Within r²SCAN+U, elpasolite ULiCs2Cl6 is found to have a site moments (U) of 2.71 μB.
Ir3Ru2Gd2B4 [Fmmm] was studied in r²SCAN, where its site moments (Gd) equals 7.09 μB and its site moments (Ru) equals -0.26 μB.
Within r²SCAN+U+rVV10, VMnKBr6 [C2/c] is found to have a site moments (Mn) of 4.55 μB and a site moments (V) of 1.86 μB.
AmCs2F6 [P-3m1] was studied in r²SCAN, where its site moments (Am) equals 4.49 μB.